DFT results

formula  symmetry  case  functional  result
Al2(AsO4)(OH)3  C2/m, #12  -  r²SCAN  Al 3p PDOS per atom integrated over occupied states 0.7; band center ε_3p − E_VBM of occupied Al states -3.87 eV; H 1s PDOS per atom integrated over occupied states 0.3; band center ε_1s − E_VBM of occupied H states -5.94 eV; As 4s PDOS per atom integrated over occupied states 0.5; band center ε_4s − E_VBM of occupied As states -8.73 eV
Ra2CuO2Br  R-3m, #166  -  r2SCAN+rVV10 shifted to the HSE06 gap  refractive index in the long-wavelength limit 1.86; ε∞ 3.45; refractive index n (λ = 589 nm) 1.91; optical anisotropy Δn in the long-wavelength limit 0.046; birefringence at 589 nm 0.061; Abbe number 23
EuSiF6  R-3m, #166  -  r²SCAN  n-type DOS effective mass 0.31 mₑ; Nc at room temperature 4.4e+18 cm⁻³; energy difference from the first conduction band to the next with the same spin 1.70 eV; separation between Ec↑ and Ec↓ 0.38 eV; valence-band separation Ev1 − Ev2 within the VBM spin channel 0.00 eV
MnCr2Se4  C2/m, #12  -  r²SCAN  average Bader volume of Mn 12.1 Å3; average Bader volume of Cr 10.7 Å3; average Bader volume of Se 27.5 Å3
Sr3Co2Sn7  Cmmm, #65  -  r²SCAN  EFG tensor eigenvalue Vzz for Co 3.36 ×10²¹ V/m²; cobalt electric field gradient (EFG) asymmetry parameter 0.15; magnitude of the Co quadrupole coupling constant 34.1 MHz; highest NQR transition frequency for Co 7.30 MHz
Cs3PaU2Se6  C2/m, #12  -  r2SCAN+rVV10  N(EF) 0.45 per eV per atom
Sr2Rh6As5  I4/mmm  -  r²SCAN  formation energy from the elements -0.81 eV/atom
PuIr2Si2  P4/nmm, #129  193Ir nuclear gamma resonance (NGR) spectrum  r²SCAN  site-averaged isomer shift δIS (rel. to Ir metal) 0.71 mm/s